Computed values

r2SCAN run on ScInSeS in R3m finished: largest longitudinal component of the piezoelectric stress tensor in any direction = 3.66 C m⁻², highest longitudinal piezoelectric charge constant d = 68.8 pC/N, maximum shear piezoelectric coefficient d = 53.0 pC/N, absolute hydrostatic piezoelectric constant dh = 88.6 pC/N, effective g33 along the optimum direction = 95.5 mV m/N, maximum piezoelectric coupling k² for the thickness mode = 37.9 %
r2SCAN run on cuprite-type silver oxide finished: position of the strongest Raman peak = 436 1/cm